Computed values

When MnRhAs$_{6}$ (C2/m, no. 12) is calculated with HSE06 hybrid DFT, the calculated bandgap is 0.00 eV.
When SrTcO3 (Imma) is calculated with r2SCAN meta-GGA, the mass per unit volume is 6.27 g cm⁻³.
We ran r2SCAN+U on BaCo(PO$_{4}$)$_{2}$ (C2/m, no. 12) and found that its number of electrons in occupied 2p states per O atom is 5.0 and its O 2p-band center vs. VBM (occupied states) is -2.89 eV.
When chalcopyrite AgAlSe2 (I-42d) is calculated with r2SCAN meta-GGA, the valence-band hole effective mass within the ab plane is 1.4 mₑ and the hole effective mass along [001] is 0.99 mₑ.
When Hf2Zr4C3S3 (C2/c) is calculated with r2SCAN meta-GGA, the product of resistivity and electron mean free path along the least favourable axis is 60.7 ×10⁻¹⁶ Ω m².
When CaYCuS$_{3}$ (P2$_{1}$/m, no. 11) is calculated with r2SCAN meta-GGA, the hole effective mass along b is 0.46 mₑ, the hole mass along an axis tilted 8° from [101] is 23 mₑ and the hole mass along an axis tilted 5° from [10−1] is 50 mₑ.
We ran r2SCAN+rVV10 on Tl$_{2}$SeS$_{4}$ (C2/m, no. 12) and found that its number of electrons in occupied 6s states per Tl atom is 1.9, its Tl 6s-band center vs. VBM (occupied states) is -4.76 eV, its number of electrons in occupied 6p states per Tl atom is 1.0, its number of electrons in occupied 4p states per Se atom is 3.8, its Se 4p-band center vs. VBM (occupied states) is -3.79 eV and its number of electrons in occupied 3p states per S atom is 4.3.
We ran r2SCAN meta-GGA on BaPdIn$_{2}$Si (I4mm, no. 107) and found that its calculated bandgap is 0.00 eV.
We ran r2SCAN meta-GGA on La6Cu5Au (Immm) and found that its abs. cross section per particle volume (small sphere in water, 400–700 nm) is 23 μm²/μm³ and its abs. cross section per particle volume (small sphere in water, 700–1350 nm) is 7.9 μm²/μm³.
We ran r2SCAN meta-GGA on Y2AgZn7 (P-4m2) and found that its mean atomic volume is 18.1 Å^3/atom.
When C11H14ClNO2 (P21) is calculated with r2SCAN+rVV10, the number of electrons in occupied 2p states per C atom is 2.8, the C 2p-band center vs. VBM (occupied states) is -4.67 eV, the number of electrons in occupied 1s states per H atom is 0.7, the H 1s-band center vs. VBM (occupied states) is -5.35 eV, the number of electrons in occupied 2p states per O atom is 4.7 and the O 2p-band center vs. VBM (occupied states) is -3.23 eV.
When Mg$_{4}$NbPd$_{5}$ (P4/mmm, no. 123) is calculated with r2SCAN meta-GGA, the bare conduction-electron plasma energy E$_{p}$ is 5.24 eV, the lowest of the three principal unscreened plasma energies is 5.11 eV, the −Re(ε)/Im(ε) at a wavelength of 633 nm is 0.66, the solar absorptance α$_{s}$ (opaque) is 31 %, the luminous transmittance T$_{lum}$ for a 10 nm thin film is 31 % and the hyperbolic spectral bandwidth Δ(ħω) is 0.00 eV.